r2SCAN on r2SCAN+rVV10 geometries gives a surface Pd atom (bonded to 9 Pd, and to F of the adsorbate; level with the adsorbate-free surface's top heavy atom; one of 8 alike) beside reacted ClF3 (split into Cl (on Pd) and 3 × F (on Pd)) on adsorbate-free Pd(111) (coverage 0.95 per nm²) (remark: other products may be lower) a Bader charge of Pd (ground state) of 0.17 e, a Bader charge of Pd (with the core hole, counting its charge) of 0.30 e and a range of the initial-state Pd 3d5/2 shifts over the like atoms (highest less lowest) of 0.42 eV. a mean-field microkinetic model on RPBE//rev-vdW-DF2 (worse than guessing on published processes) predicts that thermal ALD, film: CoSi2, starting surface: CoSi2(110), mixed Co/Si termination, pulse sequence: Co2(CO)8, SiH4 (doses: 10 Pa for 2 s then 100 Pa for 10 s, with 5 s purges) (remark: this model missed its lab check; growth from the precursor alone may be false; the model has no sink for the precursor's carbon, so any that stays limits growth; self-limited growth, with solid SiC favoured) has a net Co growth per cycle (100 °C) of 1.0 atoms/nm² and a net Si growth per cycle (100 °C) of 2.1 atoms/nm². PBE0-D3(BJ)//ωB97X-D3(BJ) gives the gas-phase dissociative ionization e⁻ + SeMe(OSiMe3) → Se(OSiMe3) + CH3⁺ + 2 e⁻ (remark: not checked against measurements) a thermochemical threshold energy at 0 K of 12.53 eV. rev-vdW-DF2 gives the reaction Co(tmeda)Cl2* → Co(tmeda)Cl* + Cl* on Co/Si-terminated CoSi(100) precovered with 14.1 Si per nm² (1.56 nm² cell, tmeda: tetramethylethylenediamine) (remark: this method missed its lab check on clean surfaces' barriers; the surface itself rearranges) an energy of the transition state relative to the gas-phase reactant of -2.16 eV. PBEsol with a finer k-mesh on r2SCAN+rVV10 geometries predicts that a wurtzite-type Al0.67Sc0.33N(0001) capacitor with Ti-terminated TiN(111) electrodes at zero bias (8 cation planes thick, ordered alloy with zigzag chains of the rarer cation, rock-salt TiN strained to fit the film, abrupt single-domain model, with 1/3 H added for each outermost cation at its top interface, at the top electrode) (remark: the same calculation in r2SCAN+rVV10 missed its lab check; the electrode is strained by up to 5.6%; includes any change in the interface's bonding) has a change in the electron barrier on polarization switching (pointing away from the electrode minus toward it) of -0.67 eV. HSE06 on r2SCAN geometries gives an O atom (bonded to 2 In and 2 Ga; 3.06 Å from the defect) at an O vacancy holding one H (charge +1; as H on metal; the missing O was bonded to 2 Ga and 1 Zn; nearest metals Ga at 1.9 Å, Ga at 1.9 Å, Zn at 2.3 Å, Zn at 3.6 Å and Zn at 3.7 Å) in In-Ga-Zn oxide (amorphous, 1:4:1 metal atomic ratio) (remark: such values missed their lab check; a learned potential made the glass) a quadrupole coupling C_Q of ¹⁷O of 5.09 MHz. r2SCAN+rVV10 gives C on Pb's site in rock-salt PbSe [Fm-3m] a unpaired electrons (charge +2) of 0.0. HSE06 hybrid DFT predicts that the nitrogen vacancy adjacent to a silicon substitutional on boron in hexagonal BN (at the measured lattice, charge -1, spin 1/2, about C2 symmetry, nucleus: N with 2 B at 1.42 to 1.43 Å and 1 Si at 1.86 Å, 1.86 Å from the atom with the most spin, mean of 2 alike) has an isotropic ¹⁴N hyperfine coupling a of 7.35 MHz, an axial ¹⁴N hyperfine coupling b (A∥ = a + 2b) of 1.02 MHz, a quadrupole coupling eQVzz/h of ¹⁴N of -0.54 MHz, a field-gradient asymmetry η of 0.58, a net spin on the atom (in its Voronoi cell) of 0.023 electrons and a net s spin on the atom (in its PAW sphere) of 0.002 electrons.